Simulation summary

We ran r²SCAN+rVV10 on polar orthorhombic (Pca21) Hf0.5Zr0.5O2 with uncompensated vacancies on 3.12% of the O sites ((001) film at -2% biaxial strain, one quasi-random Hf16Zr16O62 cell, uniform polarization reversal through the tetragonal structure) (remark: this method missed its lab check; real films switch at far lower fields) and found that its intrinsic Ec from the steepest slope of the path (forward) is 16.0 MV/cm and its backward intrinsic coercive field (maximum-slope estimate from the switching path) is 15.1 MV/cm.

We ran r²SCAN+rVV10//rev-vdW-DF2 on the reaction ZrF4* + AlCl2* → AlCl2F* + ZrF3* on Al-terminated D023-ZrAl3(110) (remark: this method puts whole depositions too far uphill) and found that its reaction energy for separately adsorbed reactants and products is 0.44 eV.

When the Ni adatom adsorbed above the outer Se atomic plane of free-standing monolayer Janus 2H-WSSe is calculated with dielectric-dependent range-separated hybrid r²SCAN (remark: such values missed their lab check), the (0/+1) level relative to the valence band maximum is 0.47 eV, the (0/+1) level's depth below the conduction band minimum is 2.30 eV, the vacuum-aligned ε(+1/0) is -5.65 eV, the (−1/0) level relative to the valence band maximum is 2.78 eV, the (−1/0) level's depth below the conduction band minimum is -0.01 eV and the vacuum-aligned ε(0/-1) is -3.34 eV.

We ran LDA on Nd-doped monoclinic ZrO₂ (P21/c) with Nd on 6.25% of cation sites and charge-compensating vacancies on 1.56% of O sites (epitaxial constraint: polar phase (001), biaxial strain -2%, orientation of lowest energy for this phase, 1 SQS, Zr₃₀Nd₂O₆₃) (remark: not checked against measurements) and found that its pseudocubic short-axis length is 4.938 Å, its intermediate pseudo-cubic cell parameter is 5.129 Å and its longest pseudocubic lattice parameter is 5.326 Å.

We ran rev-vdW-DF2 on C2 adsorbed on Al/Cu-terminated θ-CuAl₂(101) (remark: the surface itself rearranges) and found that its q_ads (Bader) is -2.40 e, its work function change upon adsorption at one adsorbate per 1.41 nm² is -0.05 eV and its wavenumber of the stiffest harmonic adsorbate mode is 1441 cm⁻¹.

When an O atom (bonded to 2 Zr at 2.11 to 2.18 Å and 1 W at 2.11 Å; 1.8 Å from the defect's centre; 2.0 Å into the orthorhombic Hf0.5Zr0.5O2 from the electrode's outer plane that the polarization points towards) at an O vacancy (2.1 Å into the orthorhombic Hf0.5Zr0.5O2 from the electrode's outer plane that the polarization points towards) in a stack of o-phase Hf₀.₅Zr₀.₅O₂ with W(001) top and bottom electrodes and 6.0 added O per nm² is calculated with r²SCAN ΔSCF (remark: atoms' shifts narrowly missed their lab check; one small model of the interface; the stack has a lower, rebuilt form), the O 1s core-level shift (CLS) referenced to the same atom in the defect-free cell is 0.41 eV.

We ran PBEsol on Co (space group No. 194) (uniaxial tension along [0001] superimposed on a constant hydrostatic tensile stress of 2 GPa, other stress components relaxed, stress and strain relative to the hydrostatic state) and found that its total magnetic moment of the 2-atom cell at a tensile strain of 0% is 3.16 Bohr magnetons, its total magnetic moment of the 2-atom cell at a tensile strain of 1% is 3.17 Bohr magnetons, its total magnetic moment of the 2-atom cell at a tensile strain of 2.5% is 3.19 Bohr magnetons, its total magnetic moment of the 2-atom cell at a tensile strain of 5% is 3.24 Bohr magnetons, its total magnetic moment of the 2-atom cell at a tensile strain of 7.5% is 3.28 Bohr magnetons and its total magnetic moment of the 2-atom cell at a tensile strain of 10% is 3.31 Bohr magnetons.

We ran r2SCAN on Bi on Al's site in Ni2Al3 (space group P-3m1) (the lowest of the inequivalent sites, rich limits set by the pure elements or spontaneous vacancies, ignoring other compounds) (remark: not checked against measurements) and found that its defect formation energy of dissolved Bi, Ni-rich chemical potentials, bulk Bi reference is 1.00 eV and its defect formation energy of dissolved Bi, Al-rich chemical potentials, bulk Bi reference is 2.07 eV.

When an O atom (bonded to 4 Zn at 1.97 to 2.00 Å) in amorphous In-Zn oxide (In:Zn = 1:3) (defect-free, quenched sample 7) is calculated with r²SCAN with semicore states (remark: such values missed their lab check; a learned potential made the glass), the NQCC C_Q for ¹⁷O is -2.08 MHz.

When a regular Al-O bond near the interface of SiO2 on the polar faces of Al0.25Ga0.75N (0.1 Å into the amorphous SiO2 from interface 1, the metal face, (0001), of Al0.25Ga0.75N against SiO2, total charge 0, reaction: Al-O + H2 → Al-H + H-O) is calculated with r2SCAN (remark: one path at one site in one model; not checked against measurements), the backward barrier is 0.05 eV.

When an O atom (bonded to 3 In and 1 Zn; 3.96 Å from the defect) at an O vacancy holding one H (charge -1; as H on metal; the missing O was bonded to 2 In and 1 Ga; nearest metals In at 2.0 Å, Ga at 2.2 Å, In at 2.3 Å, In at 3.4 Å and Ga at 3.6 Å) in amorphous multicomponent oxide with In, Ga and Zn cations in a mole ratio of 3:1:1 is calculated with r2SCAN (remark: such values missed their lab check; a learned potential made the glass; metals trap two of the electrons, and in HSE06 such forms are almost never as stable as charge +1; the sign means little, as η is near 1), the NQCC C_Q for ¹⁷O is 2.42 MHz and the asymmetry parameter of the nuclear quadrupole interaction is 0.99.

We ran r2SCAN on an extra Sc atom in hydrogenated amorphous silicon nitride (SiN:H) with 20% H (charge 0, mean over cells' lowest sites) (remark: the glass is a bond-switching model; the guest binds to a flaw of the glass in some cells) and found that its net Bader charge of Sc is 1.67 e and its spin moment of the whole cell (N↑ − N↓) is 1 Bohr magnetons.

We ran PBEsol on a 4-atom Ni cluster on the bare RuO₂(110) surface (prior to any reaction with the substrate) (remark: the same calculation in r2SCAN+rVV10 missed its lab check; the program warned about an electronic state; the slab's magnetism may be an artefact) and found that its E(heaped or upright) − E(flat-lying) is 0.61 eV.

When an interstitial Pd atom (Pdᵢ) in gamma-InSe (best-case growth conditions for incorporation, μ_Pd = -0.61 eV with the elemental standard state as zero) is calculated with r²SCAN+rVV10 with HSE06 band edges (remark: a lower state may be missing; not checked against measurements), the formation energy E_f of the defect with charge +1 for a Fermi level at the top of the valence band is 0.71 eV, the formation energy E_f of the defect with charge 0 for a Fermi level at the top of the valence band is 0.87 eV and the E_form (EF at midgap) is 0.87 eV.

When hexafluoroacetylacetone (enol) adsorbed on Ge(100)-(2×1), with one OH and one H on each dimer, and every OH on the same side of the row (molecular adsorption, coverage 0.78 nm⁻²) is calculated with r²SCAN+rVV10 (remark: not checked against measurements; at best metastable, as a reacted form is lower in r2SCAN+rVV10), the adsorbate binding energy Eb (more negative = stronger binding) is -0.70 eV.

We ran r²SCAN+rVV10 on a shorted capacitor of polar (Pca21) Hf0.5Zr0.5O2 (001) between Ti-ended TiN(111) electrodes (8 cation planes thick, ordered alloy, rock-salt TiN strained to fit the film, abrupt single-domain model, polarization counted from cubic fluorite, polarized from bottom to top, with one added H atom between cation planes 7 and 8 from the bottom, one per 79 Å², neutral cell, planes counted from the interface that the polarization points away from) (remark: not checked against measurements; the film became distorted at an interface) and found that its mean QTAIM charge of the cations in cation plane 7 is 2.54 e and its mean QTAIM charge of the cations in cation plane 8 is 1.98 e.

We ran r²SCAN with HSE06 band edges on an interstitial Cr atom (Crᵢ) in Si₂CN₄ (space group No. 41) (remark: a lower state may be missing; such peaks were too low in GaN) and found that its PL peak position for radiative hole capture by the 0 charge state is 1.44 eV.

When dissolved Y in Ti2N (space group P42/mnm) (rich limits set by the pure elements or spontaneous vacancies, ignoring other compounds) is calculated with r2SCAN (remark: this method missed its lab check), the Ti-rich equilibrium activation enthalpy of diffusion via V_Ti, with its most stable site as the zero of energy is 5.96 eV and the equilibrium Ea for Ti-vacancy-assisted diffusion from the ground-state site, N-rich is 3.76 eV.

When the Al-W pair (Al_{Hf}–W_{Hf}) in monoclinic HfO₂ (charge -2, spin 3/2, about C1 symmetry, nucleus: O with 2 Hf at 2.04 to 2.13 Å and 1 W at 2.16 Å, 2.16 Å from the atom with the most spin) is calculated with r²SCAN on HSE06 geometries (remark: in a test radical the isotropic part was over 25% off the all-electron value), the Fermi contact hyperfine coupling a_iso of ¹⁷O is -0.50 MHz and the uniaxial hyperfine constant b of the oxygen-17 nucleus (A∥ = a + 2b) is 0.97 MHz.

We ran binary-encounter-Bethe (BEB) theory on Hartree-Fock orbitals with an ωB97M-V threshold on gaseous TeMe(OtBu) (name: (tert-butoxo)(methyl)tellurium) (remark: this method missed its lab check) and found that its maximum of the total ionization cross section σ_ion(E) for electron collisions is 19.7 Å².

We ran r²SCAN molecular dynamics on the recoil ejection of AlO from the surface of initially bare Al(111), then modified (added O: 7.3 per nm²) (kick along the outward normal to the group AlO as a whole with ligands that it shared with its neighbours, which has 8 Al-Al, 1 Al-O and 2 O-Al bonds to the surface and whose Al lies 0.70 Å below the highest atom, 0.83 nm² cell at 0 K, one trajectory after a recoil of 11.66 eV, the departing fragment being the kicked atoms with any ligands that hung on them, less any that have broken away) and found that its height of the departing fragment above its starting position at 72.67 fs is 3.53 Å, its height of the departing fragment above its starting position at 96.2 fs is 4.00 Å, its height of the departing fragment above its starting position at 123.93 fs is 4.51 Å and its height of the departing fragment above its starting position at 159.97 fs is 5.01 Å.

We ran LC-ωPBE-D3(BJ)/SMD//B3LYP-D4 on the Si(GeH₃)(OH)₂-GeH₃ + HO₂⁻ reaction in aqueous solution (Si–Ge bond oxidation, SiGe cluster model) (6 additional explicit water molecules, 1 M etchant, stepwise oxidation) (remark: this method missed its lab check; ωB97M-V's barriers for Ge and SiGe are far above those from measured etch rates) and found that its Gibbs free energy of activation ΔG‡ at 25 °C for the greatest climb from the reactants or any previously reached minimum is 62.8 kJ mol⁻¹ and its log10 k (Eyring, per bond, k in s⁻¹, 25 °C, 1 M etchant) is 1.8.

When a Cl atom (bonded to Zr; accepting 2 H bonds from O; one of 4 alike) of intact adsorbed ZrCl4 on β-Si3N4(0001) with 6.0 OH and 6.0 NH per nm² (coverage 0.67 per nm²) is calculated with PBEsol ΔSCF on r²SCAN+rVV10 geometries (remark: not checked against measurements; the surface is metastable, as it has a lower form; a bond of the surface opens), the EB(Cl 2p3/2) − EB(Cl 2p3/2, Cl bonded to Zr in ZrCl₄ gas) is -1.65 eV.

We ran harmonic transition-state theory on r²SCAN+rVV10//rev-vdW-DF2 on the reaction HCHO* → CH2* + O* on Rh(111) precovered with 3.0 CH2CHCH2 per nm² (1.01 nm² cell) (remark: the same calculation in rev-vdW-DF2 missed its lab check on clean surfaces' barriers; any barrier to entering the layer is left out; the slab's lower magnetic state isn't used) and found that its log10 of the reactive sticking probability at 300 °C, assuming no blocking by the layer is -2.0.